compound  space group  system  theory  remark  result
YAl3O6  C2/m  -3.6% biaxial strain in the (001) plane, other dimensions held  r2SCAN  doubtful  hole mass (harmonic mean over directions) 1.443 m_e; energy relative to the unstrained cell 43.98 meV/atom
W4C3  R-3m  -  MACE-MPA-0 (machine-learned potential)  -  lowest optical phonon at the zone centre (negative if imaginary) 11.89 cm⁻¹
CoCrTe4  P21/c  -  PET-OMat-S (machine-learned potential)  -  formation energy -0.15 eV per atom
HfTaNb2Si4  Pmmm  external pressure of 5 GPa  PBE  -  volume 15.8 Å³ per atom
GdGa2AlO6  Cm  -  MACE-MPA-0+D3(BJ) (machine-learned potential)  -  volume 12.3 Å³ per atom
RbKMg2F6  P4/mmm  -0.8% biaxial strain in the (001) plane  PBEsol  -  energy relative to the unstrained cell 1.120 meV/atom; mean in-plane stress, positive in tension -1.265 GPa
NiHgF3  Pm-3m  spins alternating (110) planes  LDA  -  density of states within about 0.4 eV of the Fermi level 0.484 states/eV per atom; largest spin moment on one atom 1.431 μB; energy relative to the ferromagnetic start -205.8 meV per Ni atom
Mo6PtAl  P-4m2  +3% axial strain along [100] at fixed cross-section  EAM (force field)  -  energy relative to the unstrained cell 17.73 meV/atom; uniaxial stress, positive in tension 11.44 GPa
LuBiAl2O6  P4/mmm  -  MACE-MPA-0 (machine-learned potential)  -  lowest optical phonon at the zone centre (negative if imaginary) -255.4 cm⁻¹
YMoSe3  P3m1  +1.5% axial strain along [11-20] at fixed cross-section  PBE+D3(BJ)  -  mean distance to the nearest neighbour 2.559 Å; shortest distance from Y to its first shell of neighbours 2.739 Å; longest distance from Y to its first shell of neighbours 2.907 Å
MnNiP2S6  C2  -  LDA  -  largest spin moment on one atom 3.871 μB
MoSSe  P63mc  +0.8% (0001) biaxial strain  PBE+D3(BJ)  -  lattice constant a 3.236 Å; lattice constant c 12.32 Å; density 6.152 g/cm³; mean distance to the nearest neighbour 2.449 Å; shortest distance from Se to its first shell of neighbours 2.528 Å; longest distance from Se to its first shell of neighbours 2.528 Å
α-Si3N4  P31c  -0.75% (0001) biaxial strain  PET-OMAD-S (machine-learned potential)  -  energy relative to the unstrained cell 1.646 meV/atom; mean in-plane stress, positive in tension -3.408 GPa
NbHfGa6  C2/m  -  PBE  -  density of states within about 0.2 eV of the Fermi level 0.227 states/eV per atom
HfSe2  -  sheet, in-plane uniaxial ε = +2.4%, ⊥ shortest lattice translation  LDA  without LO-TO splitting  highest zone-center phonon 223 cm⁻¹
Mn5C2  C2/c  -3% (001) biaxial strain  PBE  -  calculated band gap 0.00 eV
Pb2CdSn3Te6  P4/mmm  ε_[110] = +1%, uniaxial  HSE06  -  calculated band gap 0.00 eV
In2GaSb3  Imm2  -  PET-MAD-S 1.6 (machine-learned potential)  -  elastic Debye temperature 210.8 K
V2Co3Cu3  C2/m  ε_[001] = -4.5%, uniaxial  PBEsol  doubtful  uniaxial stress, positive in tension -6.089 GPa
ordered W0.5Mo0.5Se2  -  sheet  r2SCAN  doubtful: it includes the strain energy of another functional's geometry  formation energy -0.57 eV per atom
Ti2CO2  I-4m2  ε_[100] = +3%, uniaxial  PBEsol  without LO-TO splitting  highest zone-center phonon 709 cm⁻¹
ordered Ga0.75Al0.25N  Pmc21  ε_[100] = +1.5%, uniaxial  PBE  -  lattice constant a 3.243 Å; lattice constant b 11.01 Å; lattice constant c 5.181 Å; density 5.244 g/cm³; mean distance to the nearest neighbour 1.939 Å; shortest distance from N to its first shell of neighbours 1.900 Å
Sc3AlB2N6  Cm  -  rev-vdW-DF2  -  volume 12.2 Å³ per atom
Ag2BiSb  P-6m2  -  PBEsol  -  formation energy 0.07 eV per atom